Computed values

When a Hf atom (in C4H13HfN2O; bonded to 2 N and O, and to 2 O of the surface) of the adsorbed product of the step O-Hf(NMe2)3* + H2O → O-Hf(NMe2)2(OH)* + HNMe2 (earlier: Hf(NMe2)4 binds at O-H and loses NMe2 as HNMe2) on a-HfO2 with OH coverage of 6.7 nm⁻² (areal coverage of 0.84 per square nanometer) is calculated with r2SCAN+rVV10 (remark: one small patch, and a learned potential made the glass; the product may have lower forms), the Hf-N bond length (min) is 2.04 Å, the maximum bond distance r_max(Hf–N) is 2.23 Å, the interatomic distance between bonded Hf and O atoms is 2.10 Å, the shortest Hf–O bond length to the surface is 1.89 Å, the length of the longest bond from hafnium to surface oxygen is 2.18 Å and the height along the surface normal, measured from the adsorbate-free slab's topmost heavy atom is 0.0 Å.